Formula	Symmetry	Case	Functional	Remark	Result
tetragonal Cu2OSe	P-4m2	under biaxial strain of +0.8% in the (001) plane	PET-OMat-S (machine-learned potential)	-	strain energy 0.632 meV atom⁻¹; average in-plane normal stress (+ tensile, − compressive) 0.837 GPa
orthorhombic HfZr2TiN4	Pmm2	under biaxial strain of -1.5% in the (001) plane	MACE-MPA-0 (machine-learned potential)	-	strain energy 7.817 meV atom⁻¹; average in-plane normal stress (+ tensile, − compressive) -7.386 GPa
wurtzite AlSb	P63mc	-0.5% biaxial strain in the (0001) plane	SevenNet-l3i5 (machine-learned potential)	-	strain energy 0.402 meV atom⁻¹; average in-plane normal stress (+ tensile, − compressive) -0.415 GPa
HfSiO4	Cmmm	+0.75% uniaxial strain along [001]	PET-OMat-S (machine-learned potential)	-	strain energy 0.654 meV atom⁻¹; axial stress under uniaxial loading (tensile positive) 2.626 GPa
MnP-type nickel monosilicide	-	uniaxial strain ε = -0.5% along [010]	GFN1-xTB (tight binding)	doubtful: it relaxed to a cell whose proportions differ from the given one's by over 8%	strain energy -0.013 meV atom⁻¹; axial stress under uniaxial loading (tensile positive) -0.332 GPa
hexagonal Nb5Si3 (pentaniobium trisilicide)	P6_3/mcm	under biaxial strain of -1% in the (11-20) plane	DFT (PBEsol)	-	strain energy 3.774 meV atom⁻¹; average in-plane normal stress (+ tensile, − compressive) -3.707 GPa
orthorhombic Pd3AuCu4	Pmm2	uniaxial strain ε = -3% along [001]	PET-OMat-S (machine-learned potential)	-	strain energy 6.492 meV atom⁻¹; axial stress under uniaxial loading (tensile positive) -5.182 GPa
rhombohedral HgZnTe2	R3m	under biaxial strain of +1% in the (0001) plane	rev-vdW-DF2	-	strain energy 1.691 meV atom⁻¹; average in-plane normal stress (+ tensile, − compressive) 0.715 GPa
cristobalite-type boron arsenate	-	under biaxial strain of -1.5% in the (001) plane	optB86b-vdW	-	strain energy 1.273 meV atom⁻¹; average in-plane normal stress (+ tensile, − compressive) -0.898 GPa
hexagonal YFe3GaBi	P-6m2	+3% [1-100] uniaxial strain, lateral dimensions fixed	SevenNet-0 (machine-learned potential)	-	strain energy 5.771 meV atom⁻¹; axial stress under uniaxial loading (tensile positive) 3.119 GPa
Co2GeSi	P21	+2.4% uniaxial strain along [001]	DFT (r2SCAN)	-	strain energy 4.427 meV atom⁻¹; axial stress under uniaxial loading (tensile positive) 5.075 GPa
Hf4CN2	I-4m2	-1.6% biaxial strain in the (100) plane	PET-MAD-S 1.6 (machine-learned potential)	-	strain energy 10.65 meV atom⁻¹; average in-plane normal stress (+ tensile, − compressive) -8.242 GPa
rhombohedral RuCo2NiSi8	R3m	under biaxial strain of +2% in the (10-10) plane	PET-OMat-S (machine-learned potential)	-	strain energy 6.154 meV atom⁻¹; average in-plane normal stress (+ tensile, − compressive) 3.640 GPa
orthorhombic GaAl2N3	C222	under biaxial strain of +1% in the (100) plane	PET-OMat-S (machine-learned potential)	-	strain energy 1.998 meV atom⁻¹; average in-plane normal stress (+ tensile, − compressive) 2.793 GPa
rock-salt gallium nitride	-	uniaxial strain ε = +0.8% along [111]	GFN1-xTB (tight binding)	-	strain energy 0.351 meV atom⁻¹; axial stress under uniaxial loading (tensile positive) 1.278 GPa
Ga5AlAs6	P3m1	+2.4% biaxial strain in the (0001) plane	PET-OMAD-S (machine-learned potential)	-	strain energy 11.30 meV atom⁻¹; average in-plane normal stress (+ tensile, − compressive) 3.183 GPa
orthorhombic MgCdF4	Cmmm	ε_biax = +3% in the (010) plane, all other strains zero	PET-OMAD-S (machine-learned potential)	-	strain energy 17.38 meV atom⁻¹; average in-plane normal stress (+ tensile, − compressive) 6.550 GPa
rhombohedral Nb5Al2C3	R-3m	under biaxial strain of +2.25% in the (0001) plane	PET-OMAD-S (machine-learned potential)	-	strain energy 11.50 meV atom⁻¹; average in-plane normal stress (+ tensile, − compressive) 5.811 GPa
tetragonal Pb2ZrTiO6 (PZT 50/50)	P4mm	uniaxial strain ε = -1% along [110]	DFT (PBE)	-	strain energy 0.346 meV atom⁻¹; axial stress under uniaxial loading (tensile positive) -0.989 GPa
Ge3Si3N8	C2	+2.4% biaxial strain in the (010) plane	SevenNet-l3i5 (machine-learned potential)	-	strain energy 11.51 meV atom⁻¹; average in-plane normal stress (+ tensile, − compressive) 7.234 GPa
Ag2CuSn	Pmm2	-2% biaxial strain in the (001) plane	MACE-MPA-0 (machine-learned potential)	-	strain energy 3.910 meV atom⁻¹; average in-plane normal stress (+ tensile, − compressive) -1.773 GPa
tetragonal Co2HfSi2	I4/mmm	under biaxial strain of -1.6% in the (001) plane	MACE-MPA-0 (machine-learned potential)	-	strain energy 5.705 meV atom⁻¹; average in-plane normal stress (+ tensile, − compressive) -4.343 GPa
tetragonal Ta4WC5	I4/m	+4.5% [001] uniaxial strain, lateral dimensions fixed	DFT (PBE)	doubtful	strain energy 37.91 meV atom⁻¹
rhombohedral Sn5Si9	R3m	uniaxial strain ε = +2.4% along [11-20]	PET-OMAD-S (machine-learned potential)	-	strain energy 3.475 meV atom⁻¹; axial stress under uniaxial loading (tensile positive) 1.869 GPa
Sn2S3Se	Pmc21	+2.4% uniaxial strain along [010], other dimensions held	PBE+D3(BJ)	-	strain energy 4.471 meV atom⁻¹; axial stress under uniaxial loading (tensile positive) 2.598 GPa
trigonal TiZrS4	P-3m1	under biaxial strain of +1.2% in the (0001) plane	DFT (LDA)	-	strain energy 3.052 meV atom⁻¹; average in-plane normal stress (+ tensile, − compressive) 2.057 GPa
hexagonal La2O3	P-3m1	+2.25% biaxial strain in the (0001) plane	DFT (PBEsol)	-	strain energy 10.80 meV atom⁻¹; average in-plane normal stress (+ tensile, − compressive) 4.787 GPa
orthorhombic HfZr2NbO8	Pmm2	uniaxial strain ε = -3% along [100]	DFT (PBEsol)	-	strain energy 8.424 meV atom⁻¹; axial stress under uniaxial loading (tensile positive) -8.313 GPa
rhombohedral HgZnSe2	R3m	under biaxial strain of +1.6% in the (11-20) plane	DFT (PBE)	-	strain energy 3.182 meV atom⁻¹; average in-plane normal stress (+ tensile, − compressive) 1.329 GPa
orthorhombic CsNaCd8Bi6	Pmmm	under biaxial strain of +0.75% in the (001) plane	PET-OMat-S (machine-learned potential)	-	strain energy 0.222 meV atom⁻¹; average in-plane normal stress (+ tensile, − compressive) 0.140 GPa
monoclinic Ir2GeSi	P2_1	under biaxial strain of -0.75% in the (001) plane	DFT (PBE)	-	strain energy 1.531 meV atom⁻¹; average in-plane normal stress (+ tensile, − compressive) -2.180 GPa
tetragonal InGa3N4	P-4m2	under biaxial strain of +2.4% in the (001) plane	DFT (PBEsol)	-	strain energy 9.083 meV atom⁻¹; average in-plane normal stress (+ tensile, − compressive) 4.864 GPa